- La3In4Ge (I4/mcm), r2SCAN structure: r2SCAN average Fermi velocity 3.10 ×10⁵ m/s